Simulation summary

[r2SCAN meta-GGA] Ga₃IrSc₃ (C2/m): energy of formation = -0.78 eV per atom
[r2SCAN+rVV10] C6H6N2O2 (P21/c): energy of formation = -0.34 eV per atom
[r2SCAN+U] Ni₂MgO₄ (P1̄): energy of formation = -1.47 eV per atom
[r2SCAN+rVV10] PtCs₂O₂ (I4/mmm): energy of formation = -1.20 eV per atom